At the DFT-r2SCAN level, CuAl4Si (space group R-3m) shows a formation enthalpy of -0.05 eV/atom.
According to r2SCAN+D3(BJ), ordered Si0.75Ge0.25O2 (space group #47) has a wavenumber of the lowest-lying optical phonon at the Brillouin zone centre (negative if imaginary) of 205.1 1/cm, an orientationally averaged electronic relative permittivity εr,∞ of 3.409 and a static refractive index n(0) averaged over directions of 1.846.
At the SevenNet-l3i5 (machine-learned potential) level, InB2N3 (space group P3m1) shows a mean atomic volume of 8.9 Å³/atom.
According to LC-ωPBE, ordered Si0.5Sn0.5 (space group #44) (under 2 GPa pressure) has a computed min. direct gap of 4.722 eV.
At the DFT-r2SCAN level, ordered CdSe0.5S0.5 (space group #65) shows a total (electronic + ionic) dielectric constant of 8.9.
At the DFT-HSE06 level, LuCuO2 (space group P63/mmc) shows a computed band-gap energy of 3.91 eV.
According to DFT-PBEsol, AuCa2Co3 (space group #166) has a computed band-gap energy of 0.00 eV.
According to DFT-r2SCAN, ordered Hg0.5Cd0.25Zn0.25O (space group #121) has a formation enthalpy of -0.80 eV/atom.
At the MACE-MPA-0 (machine-learned potential) level, ordered LaIn1.5Ga0.5Al2 (space group #38) shows a compression modulus of 53 GPa.
According to SOGGA, InS3Sb (space group #62) has a mean atomic volume of 22.7 Å³/atom.
According to DFT-PBEsol, Sr2CoAuP (space group P4/mmm) has a formation enthalpy of -0.42 eV/atom.
At the SevenNet-0 (machine-learned potential) level, MgCd4O5 (space group I4/m) (remark: without LO-TO splitting) shows a highest Γ-point phonon frequency of 405 1/cm.
According to PET-MAD-S 1.6 (machine-learned potential), Ti5Zn (space group #187) has a formation enthalpy of 0.00 eV/atom.
At the PET-OMat-S (machine-learned potential) level, ordered In0.5Ga0.375Al0.125P (space group #115) shows a C44 of 48.73 GPa, a Poisson's ratio from the Hill-averaged bulk and shear moduli of 0.268, an empirically estimated Vickers hardness of 5.645 GPa, a longitudinal sound speed in the polycrystalline material of 5.324 km s⁻¹, an isotropic aggregate VS of 2.997 km s⁻¹ and an elastic Debye temperature θD of 346.5 K.
According to DFT-r2SCAN, InLaSe2 (space group #4) has a density ρ of 6.214 g cm⁻³, a ⟨dNN⟩ of 2.865 Å, a cell parameter a of 4.130 Å, a b-axis lattice constant of 7.246 Å, a lattice parameter c of 7.636 Å and a lattice angle β of the conventional cell of 105.7 °.
At the DFT-HSE06 level, BiNY2 (space group #129) (-2% (110) biaxial strain) (remark: without LO-TO splitting) shows a highest Γ-point phonon frequency of 525 1/cm.
According to DFT-r2SCAN, Mg3PdSi2Y3 (space group #189) has a formation enthalpy of -0.74 eV/atom.
At the DFT-PBEsol level, Ag2Cu2SbSn (space group #99) shows a wavenumber of the lowest-lying optical phonon at the Brillouin zone centre (negative if imaginary) of 62.56 1/cm.
At the DFT-PBEsol level, Ba2Ag2Bi2Se5S (space group Pm) shows a mean atomic volume of 27.6 Å³/atom.
At the DFT (LDA) level, ordered Sc0.2In0.6Ga0.2N (space group #160) shows an orientationally averaged effective hole mass (harmonic average) of 0.511 m_e.
According to DFT-PBEsol, AlLaLiZn2 (space group #44) (remark: without LO-TO splitting) has a highest Γ-point phonon frequency of 421 1/cm.
According to DFT-PBEsol, Cs3AgBr2 (space group I4/mmm) has an orientationally averaged effective hole mass (harmonic average) of 0.595 m_e, a GH of 4.73 GPa, a Young's modulus (Voigt–Reuss–Hill average) of 12.29 GPa, a C11 of 16.29 GPa and a C12 of 11.63 GPa.
At the DFT-PBEsol level, CsS3V (space group #20) (remark: without LO-TO splitting) shows a highest Γ-point phonon frequency of 477 1/cm.
According to PET-OMat-S (machine-learned potential), Ti3VAl2C2 (space group P3m1) has a formation enthalpy of -0.69 eV/atom.